Task: estimate the r2SCAN+rVV10 result for the etch step (*Si)2(*SiCl)SiCl + H2O(g) → (*Si)2SiCl(OH) + *SiHCl (H2O breaking the Si-Si dimer bond) on Si(100)-(2×1), with one Cl on each dimer atom (1.18 nm² cell).
Answer: Si-O distance at the transition state (a bond that the reaction forms) 1.79 Å, Si-H distance at the transition state (a bond that the reaction forms) 1.89 Å, O-H distance at the transition state (a bond that the reaction breaks) 1.11 Å, Si-Si distance at the transition state (a bond that the reaction breaks) 3.19 Å and lower bound on the transition state's imaginary frequency 657 cm-1

Task: estimate the r2SCAN+rVV10 result for the etch step (*NH)2(*O)SiF + H2O(g) → (*NH)2SiF(OH) + *OH (H2O breaking the Si-O back bond; NH in place of two of the site's O neighbours) on single-silanol-terminated (101) surface of α-cristobalite SiO2 with a hydroxyl density of 4.9 nm⁻² (cell area 1.63 nm²).
Answer: Si-O distance at the transition state (a bond that the reaction forms) 1.77 Å, O-H distance at the transition state (a bond that the reaction forms) 1.30 Å, O-H distance at the transition state (a bond that the reaction breaks) 1.13 Å, Si-O distance at the transition state (a bond that the reaction breaks) 2.07 Å and lower bound on the transition state's imaginary frequency 776 cm-1

Task: estimate the r2SCAN+rVV10 result for the reaction SiMe3(NMe2) → SiMe3* + NMe2* (with further changes of bonds; SiMe3(NMe2) = (dimethylamino)trimethylsilane) on hydroxyl-covered hexagonal La2O3(0001) (OH coverage 10.0 nm⁻²) (surface cell area 1.20 nm²) (remark: the slab has a lower form; the surface has many forms, and lower ones may exist).
Answer: Si-O distance at the transition state (a bond that the reaction forms) 1.88 Å, N-La distance at the transition state (a bond that the reaction forms) 3.43 Å, Si-N distance at the transition state (a bond that the reaction breaks) 2.00 Å and lower bound on the transition state's imaginary frequency 48 cm-1

Q: What does r2SCAN+rVV10 give for the reaction APTES → Si(OEt)2(C3H8N)* + OEt* (APTES = (3-aminopropyl)triethoxysilane) on bare tungsten(110) (surface cell area 1.13 nm²)?
A: The Si-O distance at the transition state (a bond that the reaction breaks) is 2.18 Å, the lower bound on the transition state's imaginary frequency is 203 cm-1 and the zero-point correction to the transition-state energy (relative to the separated reactants) is -0.09 eV.

Q: What does r2SCAN+rVV10 give for the etch step (*Ge)2Si(OH)2 + H2O(g) → (*Ge)Si(OH)3 + *GeH (H2O breaking the Si-Ge back bond; once the site has reacted with 1 H2O) on Si0.5Ge0.5(100)-(2×1), with one H on each dimer atom (at the Si that starts bonded to O at 1.64, O at 1.65, Ge at 2.38 and Ge at 2.39 Å, whose 2.38 Å bond breaks, 1.22 nm² cell) (remark: one random arrangement of the alloy)?
A: The Si-O distance at the transition state (a bond that the reaction forms) is 1.81 Å, the Ge-H distance at the transition state (a bond that the reaction forms) is 2.33 Å, the O-H distance at the transition state (a bond that the reaction breaks) is 0.98 Å and the Si-Ge distance at the transition state (a bond that the reaction breaks) is 3.14 Å.

Task: estimate the r2SCAN+rVV10 result for the reaction SiMe2(nBu)(NMe2) → SiMe2(nBu)* + NMe2* (SiMe2(nBu)(NMe2) = butyl(dimethylamino)dimethylsilane) on amorphous Al2O3 with 7.2 OH per 100 Å² of surface (surface cell area 2.22 nm²) (remark: one patch of a glass that a learned potential made; the slab has a lower form).
Answer: Si-O distance at the transition state (a bond that the reaction forms) 1.87 Å, N-Al distance at the transition state (a bond that the reaction forms) 1.86 Å, Si-N distance at the transition state (a bond that the reaction breaks) 2.74 Å and lower bound on the transition state's imaginary frequency 104 cm-1

Task: estimate the r2SCAN+rVV10 result for the reaction SiMe3(NMe2) → SiMe3* + NMe2* (SiMe3(NMe2) = (dimethylamino)trimethylsilane) on bare noncrystalline HfO2 (surface cell area 1.19 nm²) (remark: one patch of a glass that a learned potential made).
Answer: Si-O distance at the transition state (a bond that the reaction forms) 1.78 Å, N-Hf distance at the transition state (a bond that the reaction forms) 2.21 Å, Si-N distance at the transition state (a bond that the reaction breaks) 2.30 Å, lower bound on the transition state's imaginary frequency 85 cm-1 and zero-point correction to the transition-state energy (relative to the separated reactants) 0.09 eV

Task: estimate the r2SCAN+rVV10 result for the etch step (*N)2(*NH)SiCl + H2O(g) → (*N)2SiCl(OH)···*NH2 (H2O adding across the Si-N back bond (to *NH)) on β-Si3N4(0001) (NH2: 6.0 nm⁻², NH: 6.0 nm⁻²) (cell area 1.50 nm²).
Answer: Si-O distance at the transition state (a bond that the reaction forms) 1.84 Å, N-H distance at the transition state (a bond that the reaction forms) 1.32 Å, O-H distance at the transition state (a bond that the reaction breaks) 1.15 Å and lower bound on the transition state's imaginary frequency 1074 cm-1